First-principles data

Sr3MgOs2O9 [P-3m1]
functional: r2SCAN shifted to the HSE06 gap
refractive index perpendicular to the c axis at 589 nm: 2.75
refractive index n in the crystallographic c direction at λ = 589 nm: 2.85

LiYHfS₄ [Imma]
functional: r2SCAN shifted to the HSE06 gap
RI at 589 nm (along a): 2.67
n (E ∥ b, λ = 589 nm): 2.48
refractive index n in the crystallographic c direction at λ = 589 nm: 2.58